Cu2MgSiSe2Te2 in C2 / GW (G0W0@r2SCAN) / calculated minimum vertical band gap: 1.547 eV